Calculated properties

Hg3Zn2S5 (I-4m2, No. 119) / MACE-MPA-0 (machine-learned potential) / elastic tensor component C44 25.72 GPa / Poisson's ratio (Voigt–Reuss–Hill average) 0.344 / polycrystalline longitudinal sound velocity 3.624 km/s / S-wave velocity of the polycrystalline material 1.767 km/s / θD from the mean sound velocity 204.6 K
SnSi4 (I-4m2, No. 119), biaxial ε∥ = +2%, (001) plane / r²SCAN / lattice parameter a 4.076 Å / lattice constant c 28.00 Å / volumetric mass density 3.300 g/cm³ / ⟨dNN⟩ 2.442 Å / distance from tin to the closest atom in its first coordination shell 2.570 Å / d_max from Sn to its first coordination shell 2.570 Å
Ni2GeO4 (Fd-3m) / WC / magnetic moment 0.57 μB/atom
HfPt2S6 (P-31m, No. 162) / evGW0@r2SCAN / calculated band gap 2.16 eV
TaNb2MoCo8 (P3m1, No. 156) / HISS (remark: doubtful: the cell isn't fully relaxed) / magnetic moment 1.65 μB/atom
Mg2HgSe2Te (Cm, No. 8) / HSE / volumetric mass density 5.019 g/cm³ / ⟨dNN⟩ 2.625 Å / lattice parameter a 14.47 Å / unit-cell parameter b 4.386 Å / lattice constant c 6.155 Å / conventional-cell β 115.0 °
GeSi2O6 (C222, No. 21), biaxial ε∥ = +0.8%, (001) plane / mBJ (remark: doubtful) / hole effective mass (harmonic mean over directions) 4.325 m_e
Cs2H4AsPO8 (C2, No. 5) / GGA-PBEsol / formation energy from the elements -1.71 eV atom⁻¹
KNaSr2Cl6 (R3), -2.4% biaxial strain in the (10-10) plane / LC-ωPBE / calculated band gap 12.00 eV
magnesium telluride (F-43m, No. 216) / HSE / electron band mass 0.18 m_e
Ir2Pt3 (R-3m, No. 166) / PET-OMat-S (machine-learned potential) / polycrystalline shear modulus in the Voigt-Reuss-Hill approximation 91.14 GPa / Hill-averaged Young's modulus 245.5 GPa / elastic tensor component C11 431.2 GPa / elastic tensor component C12 208.3 GPa / elastic tensor component C13 178.3 GPa / elastic tensor component C33 414.5 GPa
Ta2CrS6 (P-31m) / HSE06+D3(BJ) / calculated band gap 0.00 eV
MgBeHg2Te4 (P3m1, No. 156) / PBEsol+D3(BJ) / calculated smallest direct gap 0.220 eV
PtPdIr6Si4 (Pm) / r²SCAN / average volume per atom 13.7 Å³/atom
PbHg3TeSe3 (Cm, No. 8) / r²SCAN / hole effective mass (harmonic mean over directions) 0.495 m_e
Sc2Ti3N4 (P-3m1), -1% biaxial strain in the (0001) plane / r²SCAN / lattice parameter a 3.040 Å / lattice constant c 12.49 Å / volumetric mass density 4.809 g/cm³ / ⟨dNN⟩ 2.130 Å / distance from titanium to the closest atom in its first coordination shell 2.095 Å / d_max from Ti to its first coordination shell 2.120 Å
Xe (Fm-3m), at 4.5 GPa / Hartree-Fock / calculated smallest direct gap 14.32 eV [expt.: Xe (solid, Fm-3m) at ambient pressure: band gap = 9.33 eV]
Mg3TeSe2 (Immm, No. 71) / LDA / energy at which optical absorption first reaches 10 per micrometre 2.947 eV / 589 nm reflectivity 28.10 % / refractive index at 589 nm 3.254 / Im(ñ) at 589 nm 0.079 / refractive index at 193 nm 2.000 / Im(ñ) at 193 nm 2.661
Ti5MoFe6 (Immm, No. 71) / SevenNet-l3i5 (machine-learned potential) / incompressibility 184 GPa
V5Cu (P4/mmm) / GGA-PBEsol / average volume per atom 12.8 Å³/atom
In2Ga3P4Sb (Cm, No. 8), uniaxial [010] strain of +2.4%, laterally clamped / HSE / calculated band gap 1.39 eV
SbPOCl8 (Pnma, No. 62), at 1 gigapascals / r2SCAN+D3(BJ) / d_max from Sb to its first coordination shell 2.390 Å / volume strain εV -6.811 %
V3Se4 (P-1), -1.5% uniaxial strain along [001] / r²SCAN (remark: doubtful: it relaxed to a cell whose proportions differ from the given one's by over 8%) / magnetic moment 0.57 μB/atom
eta-AuSn4 (Ccce, No. 68), +1% [010] uniaxial strain / GGA-PBEsol / N(E) within ~0.2 eV of EF 0.437 states/eV per atom / uniaxial tensile stress (negative in compression) 0.376 GPa
HfZr3Pb2As2 (P3m1, No. 156) / PET-OMat-S (machine-learned potential) / average volume per atom 23.0 Å³/atom
Ti3Co2Cu2 (I4/mmm, No. 139), at 12 gigapascals / r2SCAN+rVV10 / N(E) within ~0.2 eV of EF 0.629 states/eV per atom / spin polarisation in the vicinity of the Fermi level -24.09 % / maximum local spin moment 1.091 Bohr magnetons
ZrWO4 (I41/amd) / HSE (remark: doubtful: it includes the strain energy of another functional's geometry) / formation energy from the elements -2.39 eV atom⁻¹
Pt2NiIrAl6 (P3m1, No. 156) / vdW-DF2 / N(E) within ~0.2 eV of EF 0.283 states/eV per atom
Pt3HgIn2 (P4/mmm, No. 123), biaxial ε∥ = +4.5%, (001) plane / HSE / N(E) within ~0.2 eV of EF 0.318 states/eV per atom
akermanite dicalcium magnesium disilicate / r²SCAN / median of the optical transition energies 11.96 eV
Ta3Ru (P4/mmm, No. 123), biaxial ε∥ = -1.5%, (001) plane / r²SCAN / N(E) within ~0.2 eV of EF 0.403 states/eV per atom / mean Fermi speed 5.867 10⁵ m/s / energy relative to the unstrained structure 9.945 meV per atom / mean in-plane stress (negative in compression) -6.182 GPa
Sn2Cr3Te8 (C2/m, No. 12) / HSE / calculated band gap 0.00 eV